Calculated properties

| compound | symmetry | method | remark | formation energy [eV/atom] | measured |
|---|---|---|---|---|---|
| Fr2SnH6 | P-3m1 | DFT-PBEsol | - | 0.0 | - |
| C8H10BrNO | P-1 | rVV10 | - | -0.3 | - |
| PtAuSn6 | R-3 | DFT-PBEsol | - | -0.2 | - |
| TaW2Mo3 | I4/mmm | r2SCAN+SOC | doubtful: it includes the strain energy of another functional's geometry | -0.1 | - |
| Rh8Cu | I4/mmm | r2SCAN+rVV10 | - | 0.1 | - |
| Hg2Zn5S7 | I-4m2 | MACE-MPA-0+D3(BJ) (machine-learned potential) | - | -0.7 | - |
| GaAlBP3 | Cm | MS0 | - | -0.4 | - |
| zinc-blende ZnS | F-43m | DFT-r2SCAN | - | -1.0 | formation enthalpy -202.92 kJ/mol (sphalerite, 298.15 K) |
| Ge2SnSSe2 | Imm2 | r2SCAN-L | doubtful: it includes the strain energy of another functional's geometry | -0.3 | - |
| In2Al4P3Sb3 | P3m1 | PET-MAD-S 1.6 (machine-learned potential) | - | -0.4 | - |
| BaSb4O6 | P4/mmm | DFT (LDA) | doubtful: it includes the strain energy of another functional's geometry | -1.6 | - |
| Ru4IrRhSi2 | P-4m2 | DFT-HSE06 | - | -0.1 | - |
| CdZn4S2Se3 | R3m | PET-OMat-S (machine-learned potential) | - | -0.7 | - |
| FePb2C6N6 | P-3 | rVV10 | - | 0.1 | - |
| Ta6Bi2P | P-62m | SCAN+rVV10 | - | 0.0 | - |
| Eu4Sn3S2Te5 | Cm | DFT-PBEsol | - | -1.2 | - |
| Zr4C2SO | R-3m | DFT-PBEsol | - | -1.7 | - |
| CuCd2AlTe4 | I-42m | DFT (LDA) | - | -0.3 | - |
| MnPt4Li3 | Pmmm | DFT-HSE06 | - | -0.6 | - |
| Zr4ZnCdC | P-1 | DFT-PBEsol | - | -0.4 | - |
| HfZrVSe6 | R3 | r2SCAN+D3(BJ) | - | -1.3 | - |
| Mo2CrN | P63/mmc | DFT-r2SCAN | doubtful: it includes the strain energy of another functional's geometry | 0.1 | - |
| MgHgPb2P4 | I-4 | PET-OMAD-S (machine-learned potential) | - | 0.1 | - |
| CrAl3 | I4/mmm | DFT-r2SCAN | - | -0.2 | CrAl3 (phase not stated): formation enthalpy -12 kcal/mol (298 K) |
| Co7Pd2 | P-62m | DFT-PBEsol | - | 0.1 | - |
| HfSiC2 | P3m1 | PET-OMat-S (machine-learned potential) | - | -0.1 | - |
| C2H7ClN4O4Se | P-1 | DFT (LDA) | doubtful: it includes the strain energy of another functional's geometry | -0.5 | - |
| Sr2B2SiO7 | P-421m | DFT-r2SCAN | - | -3.0 | - |
| LiTaO2 | R3m | DFT-PBEsol | - | -2.5 | - |
| NbRu5PtAl5 | I-4m2 | optB86b-vdW | - | -0.7 | - |
| AlGa4PAs4 | R3m | DFT-PBEsol | - | -0.3 | - |
| Co3Al3Si | R-3m | DFT-PBEsol | - | -0.5 | - |